* ordered MgTe₀.₅Se₀.₅(110) surface (I-42d): r2SCAN+rVV10 surface formation energy 0.54 J m⁻²
* GeSBrCl(010) surface (Pna2₁): r²SCAN surface formation energy 0.03 J m⁻²
* barium zinc oxide (BaZnO₂) (P3₁21), (01-12) facet: GGA-PBEsol surface formation energy 0.78 J m⁻²
* Li₄TeO₅(10-1) surface (P-1): r²SCAN surface formation energy 0.76 J m⁻²
* zinc palladium oxide (Zn₁₀PdO₁₂) (C2/m), (001) facet: r²SCAN surface formation energy 0.73 J m⁻²
* Mn-Nb-Ga compound Mn₂NbGa (Fm-3m), (331) facet: r²SCAN surface formation energy 1.28 J m⁻²
* SrIrIn4 (Pmma), (001) surface: r²SCAN surface formation energy 0.82 J m⁻²
* V-Re-Al compound V₃Re₄Al (I4/mmm), (116) facet: r²SCAN surface formation energy 3.33 J m⁻²
* In₁₄MnMgLiAs₁₆(10-1) surface (C2): r²SCAN surface formation energy 0.59 J m⁻²
* scandium nickel boride (Sc₃Ni₅B₂) (P4/mbm), (310) facet: r²SCAN surface formation energy 2.05 J m⁻²
* niobium carbide (Nb₇C₆) (R-3), (02-21) facet: GGA-PBEsol surface formation energy 2.66 J m⁻²
* manganese hafnium oxide (MnHfO₃) (R3c), (01-12) facet: r²SCAN (remark: may be polar) surface formation energy 1.50 J m⁻²
* ordered AlSb₀.₇₅As₀.₂₅(311) surface (P-43m): r2SCAN+rVV10 surface formation energy 0.92 J m⁻²
* nickel rhodium phosphide (NiRhP₆) (C2/m), (110) facet: r²SCAN surface formation energy 1.10 J m⁻²
* titanium tantalum silicide (TiTa₃Si₂) (Cmmm), (131) facet: r²SCAN surface formation energy 2.62 J m⁻²
* AlRu₂GeSi(001) surface (P4/mmm): r²SCAN surface formation energy 1.42 J m⁻²